Simulation summary

crystal, space group, method, shear modulus of elasticity [GPa], Young's modulus E [GPa]
NaZr2Cl6F2, Immm, r2SCAN+rVV10, 12, 31